Calculated properties

Q: What does PBE give for Ru3Ir (Pmm2) (+4.5% biaxial strain in the (001) plane)?
A: The lattice constant a is 2.851 Å, the b is 4.511 Å, the lattice constant c is 4.612 Å, the density is 13.87 g/cm3, the mean nearest-neighbour distance is 2.707 Å and the minimum distance from Ir to its nearest neighbors is 2.710 Å.